Computed values

According to optB88-vdW//rev-vdW-DF2, the balanced reaction Mo(C6H6)2(g) + 6 CH3CH(CH3)OH(g) ⟶ Mo(s) + 6 C2H4(g) + 6 CH3C(CH3)O(g) (remark: this method missed its lab check, putting depositions too far uphill) has a ΔEel for the reaction of 3.88 eV, a reaction free energy at 200 °C with each gas at 1 bar of -1.49 eV, a reaction free energy at 300 °C with each gas at 1 bar of -2.48 eV and a reaction free energy at 400 °C with each gas at 1 bar of -3.46 eV.
At the rev-vdW-DF2 level, the reaction Ru(acac)3(g) + 19/2 O3(g) → Ru(s) + 9 CO2(g) + 6 CO(g) + 21/2 H2O(g) (acac: acetylacetonate) (remark: this method missed its lab check, putting depositions too far uphill) shows a ΔEel for the reaction of -64.30 eV, a reaction free energy at 200 °C with each gas at 1 bar of -75.06 eV, a reaction free energy at 300 °C with each gas at 1 bar of -77.27 eV and a reaction free energy at 400 °C with each gas at 1 bar of -79.44 eV.
At the rev-vdW-DF2 level, the reaction Rh(C2H4)2(acac)(g) + 3/4 CH3OH(g) → Rh(s) + 2 C2H4(g) + 3/2 C2H2(g) + 11/4 CO(g) + 7/2 H2(g) (acac: acetylacetonate) (remark: this method missed its lab check, putting depositions too far uphill) shows a ΔEel for the reaction of 8.06 eV, a reaction free energy at 200 °C with each gas at 1 bar of 1.42 eV, a reaction free energy at 300 °C with each gas at 1 bar of 0.27 eV and a reaction free energy at 400 °C with each gas at 1 bar of -0.88 eV.
At the rev-vdW-DF2 level, the reaction 1/2 [IrCl3]2(g) + 1/2 B2H6(g) → Ir(s) + BCl3(g) + 3/2 H2(g) (remark: this method missed its lab check, putting depositions too far uphill) shows a ΔEel for the reaction of -3.30 eV, a reaction free energy at 200 °C with each gas at 1 bar of -4.31 eV, a reaction free energy at 300 °C with each gas at 1 bar of -4.48 eV and a reaction free energy at 400 °C with each gas at 1 bar of -4.65 eV.